With ωB97M-V//r2SCAN+rVV10, we obtain for SiMe2Cl2 adsorbed on hydroxylated anatase TiO2(001), with 4.7 terminal OH per nm² (adsorbed as the whole molecule, 0.78 per square nanometre) (remark: not checked against measurements; the real surface's reconstruction is left out) an adsorption energy (negative if bound) of -0.86 eV.

With r2SCAN+rVV10, we obtain for tricarbonyl(1,3-cyclohexadiene)ruthenium adsorbed on α-cristobalite SiO2(101) with 4.9 single silanols per nm² (adsorbed as the whole molecule, 0.61 per square nanometre) (remark: this method missed its lab check) an adsorption energy (negative if bound) of -0.68 eV.

With rev-vdW-DF2//r2SCAN+rVV10, we obtain for CO on clean β-Si₃N₄(0001) (adsorbed as the whole molecule, 0.67 per square nanometre) (remark: not checked against measurements; the surface is metastable, as it has a lower form) an adsorption energy (negative if bound) of -1.91 eV.

Calculations on BH₃ adsorbed on Ru(0001) bearing a monolayer H overlayer in fcc hollows (adsorbed as the whole molecule, 0.99 per square nanometre) with rev-vdW-DF2 (remark: not checked against measurements; counts from the monomer, though the vapour can be largely dimers; a bond of the surface opens) yield an adsorption energy (negative if bound) of -1.49 eV.